Simulation summary

Formula	Space group	Case	Functional	Remark	Result	expt.
ZrHf₄S₂Se₈	No. 156	neutral Zrᵢ defect, simulation box of 45 atoms	r2SCAN+D3(BJ)	-	computed occupied-unoccupied gap 0.000 eV	-
Bi₂Ni₄Zr₃Sb₂	No. 42	-	r2SCAN	-	a-axis lattice constant 8.655 Å; b lattice parameter 8.655 Å; c-axis length 12.21 Å	-
(010)-oriented AlNiPt₂Co₂ surface	No. 12	thickness t = 7.4 Å	vdW-DF-cx	-	net magnetization 0.67 μB per atom	-
KV3Sb5	P6/mmm	Bi substituting for Sb (6-fold site), 1 in 15	PET-MAD-S 1.6 (machine-learned potential)	-	substitutional energy 0.61 eV	-
AlCsF₄	No. 189	Hg(Al) defect, 1/6 substitution	r2SCAN+D3(BJ)	-	net spin magnetic moment per cell 1 μB; largest atomic spin magnetic moment 0.335 μB	-
(112̄0)-oriented Ga₃N₂P surface	No. 156	thickness t = 8.5 Å	r2SCAN+D3(BJ)-ATM	-	surface energy 0.87 J m⁻²	-
Zr₃GeO₈	No. 121	La(Zr) defect (4-fold site), 1/6 substitution	PBEsol	-	substitutional energy 3.06 eV	-
(110)-oriented Al₄Ru₅Ti surface	No. 123	thickness t = 6.4 Å	r2SCAN	-	density of states N(E) averaged over approximately E_F ± 0.2 eV 0.904 states/eV per atom	-
EuH2	Pnma	(001) surface, 6.9 Å film	HSE06	-	CBM depth below vacuum 1.24 eV	-
SnGeTe₂	-	S(Te) defect (5-fold site) in a sheet, 1/18 substitution	HSE06	doubtful: it includes the strain energy of another functional's geometry	substitutional energy -0.38 eV	-
Sc₄GeO₈	No. 12	neutral V(Sc) defect (4-fold site), 26-atom simulation cell, with respect to the elemental phases	LDA	doubtful: it includes the strain energy of another functional's geometry	energy of formation 13.45 eV	-
CuFeSe2	P-42m	Mg substituting for Cu (6-fold site), 1 in 8	r2SCAN	-	a-axis lattice constant 5.546 Å; c-axis length 5.563 Å; average bond length at the dopant site (6 nearest neighbors) 2.676 Å; change in average atomic volume 2.684 %	-
Mo₄Nb₃	No. 148	W(Nb) defect, 1/12 substitution	r2SCAN+SOC	-	density of states N(E) averaged over approximately E_F ± 0.4 eV 0.559 states/eV per atom	-
Zr₃Mg	No. 123	Nb(Zr) defect (next to 12 Zr), 1/27 substitution	PBEsol	-	density of states N(E) averaged over approximately E_F ± 0.4 eV 1.035 states/eV per atom	-
CuRhTi	No. 63	-	PBEsol	-	volume per atom 13.9 A^3/atom	-
In₃AuCa₃Si₂	No. 189	-	r2SCAN	-	density of states N(E) averaged over approximately E_F ± 0.4 eV 0.197 states/eV per atom	-
PdNiCu	I4mm	(110) surface, 5.6 Å film	EAM (force field)	-	surface energy 1.61 J m⁻²	-
(010)-oriented Ge₄S₂SeTe surface	No. 11	thickness t = 3.9 Å	HSE06	doubtful: it includes the strain energy of another functional's geometry	surface energy 0.06 J m⁻²	-
(110)-oriented Bi₂InY surface	No. 123	thickness t = 11.8 Å	r2SCAN+rVV10	-	WF 3.87 eV	-
SnGa₂In₂Ag₇	No. 65	Pt(Ag) defect (next to 8 Ag and 4 Sn), 1/14 substitution	r2SCAN	-	density of states N(E) averaged over approximately E_F ± 0.4 eV 0.293 states/eV per atom	-
KF	Pm-3m	(110) surface, 11.2 Å film	r2SCAN	-	IP 5.78 eV	KF (Fm-3m): ionisation energy 10.44 eV (photoelectric threshold)
MnIr4	I4/m	-	PBEsol	not the ground state; without LO-TO splitting	top zone-centre optical mode 231 cm-1	-
AgF	P63/mmc	-	HSE06	-	computed band gap E_g 1.51 eV	AgF (Fm-3m): band gap 2.8 eV
Sn₃Ti₂SSe₉	No. 8	freestanding sheet, 1-layer-thick film	HSE06+D3(BJ)	doubtful: it includes the strain energy of another functional's geometry	formation energy -0.55 eV/atom	-
Hf2Zr3MoN6	P31m	-	r2SCAN	-	density of states N(E) averaged over approximately E_F ± 0.4 eV 0.353 states/eV per atom	-
Rb2PdCl3I	Amm2	neutral Rb interstitial, 28-atom cell	SCAN	-	computed largest gap near E_F 1.901 eV; computed occupied-unoccupied gap 0.000 eV	-
ScFeSi	I4/mmm	-	PBEsol	-	volume per atom 15.1 A^3/atom	-
ZnAu₂Y₃	No. 123	-	r2SCAN+SOC	-	formation energy -0.78 eV/atom	-
Sn₈AuNiSb₁₀	No. 65	-	r2SCAN	-	formation energy 0.09 eV/atom	-
ZnHg₃S₂Se₂	No. 35	Bi(Zn) defect, 1/4 substitution	PBEsol	doubtful	substitutional energy 1.80 eV	-
ZrPt2Se4Te2	Cm	-	HSE06+D3(BJ)	-	computed band gap E_g 0.40 eV	-
MnFeCu2Te4	P-42m	-	WC	not the ground state	formation energy 0.02 eV/atom	-